[PBEsol+D3(BJ)] InPS4 in I-4: hole mass (harmonic mean over directions) = 0.907 m_e